Simulation summary

Mg2ZrSn (space group P4/nmm) by DFT-r2SCAN -> width of the hyperbolic range of photon energy 0.00 eV, chroma C* 6, lightness L* 78.5, redness a* 0.00, yellowness b* -6, least plasma energy over polarisations 3.65 eV
(221)-oriented A15 Mo3Pt surface by DFT-r2SCAN -> work function 4.35 eV
half-Heusler ZrPtSn by DFT-r2SCAN -> net magnetic moment 0.00 μB per atom
Mg7Ga (space group Fm-3m) by phonons alone in r²SCAN, at 300 K -> mean free path of electrons at 300 K in r2SCAN, with any correction for spin-orbit coupling 13.4 nm, phonon-limited resistivity at 300 K in r2SCAN, with any correction for spin-orbit coupling 7.34 μΩ cm